DFT results

Formula, Space group, System, Method, e²qQ/h for ¹¹B [MHz], net unpaired spin inside the atomic Voronoi polyhedron [electrons]
BN (boron nitride), F-43m, "chromium substituting for boron, charge 0, spin 3/2, about C2v symmetry, nucleus: B with 4 N at 1.53 to 1.58 Å, 2.6 Å from the atom with the most spin, mean of 2 alike", r2SCAN on HSE06 geometries, 0.27, 0.014